Calculated properties

crystal  space group  system  functional  result
tetragonal YTi$_2$N$_3$  I4/mmm, tetragonal  at 6 GPa  SevenNet-0 (machine-learned potential)  lowest optical phonon at the zone centre (negative if imaginary) 156.4 cm⁻¹
BCl3  P63/m  at 3 GPa  PBEsol+D3(BJ)  lowest optical phonon at the zone centre (negative if imaginary) 70.42 cm⁻¹
rhombohedral CdHgZn$_2$S$_4$  R3m, rhombohedral  -3% uniaxial strain along [11-20]  MACE-MPA-0 (machine-learned potential)  lowest optical phonon at the zone centre (negative if imaginary) 26.48 cm⁻¹
trigonal Ag$_2$InAlO$_4$  P-3m1, trigonal  -  DFT-PBEsol  lowest optical phonon at the zone centre (negative if imaginary) 33.75 cm⁻¹; mean electronic relative permittivity 5.859; long-wavelength refractive index (mean over directions) 2.421
tetragonal AgGaS$_2$  -  -  PET-OMat-S (machine-learned potential)  lowest optical phonon at the zone centre (negative if imaginary) 36.49 cm⁻¹
cubic Li$_6$OTe$_2$  Fm-3m, cubic  -  DFT-PBEsol  lowest optical phonon at the zone centre (negative if imaginary) 89.79 cm⁻¹; mean electronic relative permittivity 6.174; long-wavelength refractive index (mean over directions) 2.485; birefringence (extraordinary less ordinary index) 0.000
orthorhombic MgNiTh$_2$N$_4$  Pmm2, orthorhombic  +4.5% shear strain between [001] and [100]  DFT (r2SCAN)  lowest optical phonon at the zone centre (negative if imaginary) 55.52 cm⁻¹
Ta4Mo  C2/m  -  PET-OMAD-S (machine-learned potential)  lowest optical phonon at the zone centre (negative if imaginary) 83.11 cm⁻¹
MgScPdNi  F-43m  -  vdW-DF-cx  lowest optical phonon at the zone centre (negative if imaginary) 129.3 cm⁻¹
LiBO2  C2/c  -  MACE-MPA-0+D3(BJ) (machine-learned potential)  lowest optical phonon at the zone centre (negative if imaginary) 139.5 cm⁻¹
orthorhombic Ni$_2$PtAl$_3$  Cmmm, orthorhombic  on the lattice of Ni2CuAl3  EAM (force field)  lowest optical phonon at the zone centre (negative if imaginary) -50.00 cm⁻¹
cubic KTaO$_3$  Pm-3m, cubic  +1.2% shear strain between [110] and [001]  DFT-PBEsol  lowest optical phonon at the zone centre (negative if imaginary) 39.19 cm⁻¹